Simulation summary

- pristine Ru(0001) compared to a-HfO2 with a surface OH density of 6.7 per nm², initial uptake of HfCl4 after the inhibitor bis(dimethylamino)dimethylsilane (100 Pa; a layer with a one-molecule gap in each cell wherever it stays), gas-phase precursor at a pressure of 10 Pa: transition-state theory on r²SCAN+rVV10 (no better than guessing on published processes) (remark: this method missed its lab check on sticking probabilities; first steps on ideal surfaces, not a film's selectivity; one patch of a glass that a learned potential made; this approach missed its lab check on selectivity; uptake on HfO2 may be too high; uptake on Ru(0001) may be too high) log10 of the relative uptake rate on Ru(0001) versus HfO2 at 150 °C 0.0, log10 of the relative uptake rate on Ru(0001) versus HfO2 at 250 °C 0.0, log10 of the relative uptake rate on Ru(0001) versus HfO2 at 350 °C 0.0